First-principles data

DFT (r2SCAN) predicts that Ni5V [Cmmm] (uniaxial strain ∥ [001]: -3%) has a volume of 10.7 Å³/atom.